{"formula": "ordered Si0.5Ge0.5", "sg": "P3m1", "xc": "DFT (LDA)", "volume per atom [Å3/atom]": 20.6}
{"formula": "NbWCr2N2", "sg": "P4mm", "xc": "PET-OMat-S (machine-learned potential)", "volume per atom [Å3/atom]": 11.0}